Ga$_6$ScAlO$_{12}$ in R$\bar{3}$, #148 by r2SCAN -> average volume per atom 10 Å³ per atom
ZrNbIn in I4mm, #107 by HSE06 -> average volume per atom 21 Å³ per atom
K$_2$NaLuF$_6$ in I4/m, #87 by PBEsol -> average volume per atom 16 Å³ per atom
ScCoFeGe2 in F222 by HSE06 (remark: doubtful: a missing or small moment may come from starting with too little spin, or none) -> average volume per atom 15 Å³ per atom